Simulation summary

Within GGA-PBEsol, Y2ScInN4 (space group R3m) is found to have an enthalpy of formation of -1.4 eV/atom.
Within BLYP, Al2ScGaO6 (space group Cm) (remark: doubtful: it includes the strain energy of another functional's geometry) is found to have an enthalpy of formation of -2.9 eV/atom.